Crystal  Space group  Method  Lowest direct QP gap from one-shot GW starting from HSE06 [eV]  G0W0 offset of the lowest direct gap above the band gap (HSE06 starting point) [eV]
K2Ba(O2)2  #139  G0W0@HSE06  2.66  0.26
(NO2)2Zr4(NO3)(PO4)2(OH)F10  #1  G0W0@HSE06  7.74  0.01